Simulation summary

Formula	Theory	Remark	E_diss at 0 K [eV]
gas-phase fragmentation of the W(O)H⁻ anion to O⁻ and neutral WH	ωB97M-V//ωB97X-D3(BJ)	not checked against measurements	7.12
formation of the GeF(NH2)2⁻ product ion from gas-phase GeF(NH2)3⁻ by NH2 loss	ωB97M-V//ωB97X-D3(BJ)	not checked against measurements; the ion is at best metastable	1.14
gas-phase dissociation AlH3(NHMe2)⁺ → AlH3⁺ + HNMe2	ωB97M-V//ωB97X-D3(BJ)	not checked against measurements	3.02
gas-phase dissociation Hf(CH2Ph)Cl3⁺ (rearranged) → HfCl3⁺ + CH2Ph	ωB97M-V//ωB97X-D3(BJ)	not checked against measurements	3.23
SeI⁺ → Se⁺ + I in the gas phase	ωB97M-V//ωB97X-D3(BJ)	not checked against measurements	2.74
SnHCl⁺ (rearranged) + H dissociation channel of gas-phase SnH2Cl⁺	ωB97M-V//ωB97X-D3(BJ)	not checked against measurements	2.26
gas-phase dissociation Ru(MeCp)H⁻ → RuH + MeCp⁻	ωB97M-V//ωB97X-D3(BJ)	not checked against measurements; a ground state's spin is unsure	2.64
gas-phase dissociation AlCl2(StBu)⁻ → AlCl(StBu)⁻ + Cl	ωB97M-V//ωB97X-D3(BJ)	not checked against measurements	3.86